Within PBEsol, GaSb (F4̄3m) (shear plane (111), shear direction [1̄1̄2], remaining stresses zero) is found to have a τ_true at shear strain γ = 21% of 5.40 GPa, a τ_true at shear strain γ = 24.5% of 5.59 GPa, a τ_true at shear strain γ = 26.2% of 5.51 GPa and a τ_true at shear strain γ = 28% of 5.24 GPa.
InN (P63mc) (wurtzite structure, in shear on (10-10) along [-12-10], other stresses relaxed) was studied in RPBE, where its τ_true at shear strain γ = 21% equals 8.56 GPa, its τ_true at shear strain γ = 24.5% equals 8.95 GPa, its τ_true at shear strain γ = 28% equals 8.88 GPa and its τ_true at shear strain γ = 31.5% equals 8.11 GPa.
Within PBEsol, Co (P6₃/mmc) (shear plane (112̄2), shear direction [1̄1̄23], remaining stresses zero) is found to have a τ_true at shear strain γ = 14.9% of 12.5 GPa, a τ_true at shear strain γ = 15.8% of 12.0 GPa and a τ_true at shear strain γ = 17.5% of 10.2 GPa.
Cu (Fm3̄m) (shear plane (110), shear direction [001], remaining stresses zero) was studied in RPBE (remark: past the first instability in r2SCAN), where its τ_true at shear strain γ = 17.5% equals 10.7 GPa.
Within r2SCAN, HfB₂ (P6/mmm) (AlB₂-type, (0001)[11̄00] shear, other stress components relaxed) (remark: past the first instability in r2SCAN) is found to have a τ_true at shear strain γ = 24.5% of 43.6 GPa, a τ_true at shear strain γ = 28% of 44.0 GPa and a τ_true at shear strain γ = 31.5% of 42.7 GPa.
Zr (P63/mmc) (in shear on (0001) along [2-1-10], other stresses relaxed) was studied in RPBE, where its τ_true at shear strain γ = 1.4% equals 0.40 GPa, its τ_true at shear strain γ = 3.5% equals 0.98 GPa, its τ_true at shear strain γ = 7% equals 1.86 GPa, its τ_true at shear strain γ = 10.5% equals 2.59 GPa, its τ_true at shear strain γ = 14% equals 3.06 GPa and its τ_true at shear strain γ = 16.1% equals 3.13 GPa.
Within PBEsol, CoFe (Pm3̄m) (shear plane (112), shear direction [1̄1̄1], remaining stresses zero) is found to have a τ_true at shear strain γ = 1.4% of 0.99 GPa, a τ_true at shear strain γ = 3.5% of 2.34 GPa, a τ_true at shear strain γ = 7% of 4.30 GPa, a τ_true at shear strain γ = 10.5% of 5.69 GPa, a τ_true at shear strain γ = 14% of 6.48 GPa and a τ_true at shear strain γ = 17.5% of 6.63 GPa.
Within PBEsol, an ordered alloy with Sb on 1 of 8 N sites in AlN (P6₃mc) (B4 parent lattice, cell formula Al₈N₇Sb, cell symmetry P3m1, total charge 0, shear plane (101̄0), shear direction [1̄21̄0], all other stresses zero) is found to have a τ_true at shear strain γ = 1.4% of 1.12 GPa, a τ_true at shear strain γ = 3.5% of 2.78 GPa, a τ_true at shear strain γ = 7% of 5.30 GPa, a τ_true at shear strain γ = 10.5% of 7.21 GPa, a τ_true at shear strain γ = 14% of 8.15 GPa and a τ_true at shear strain γ = 15.8% of 8.25 GPa.